Task: estimate the HSE result for In on Ga's site next to Li on Ga's site in wurtzite GaN [P63mc] (charge -1, spin 1/2, about Cs symmetry, nucleus: Ga with 4 N at 1.93 to 1.97 Å, 1.94 Å from the atom with the most spin) (remark: the isotropic part lacks core polarization).
Answer: gallium-69 hyperfine parameter along the principal axis of weakest coupling -90.8 MHz, middle principal value of A(⁶⁹Ga) by magnitude -91.6 MHz and largest-magnitude principal value of the ⁶⁹Ga hyperfine tensor -92.4 MHz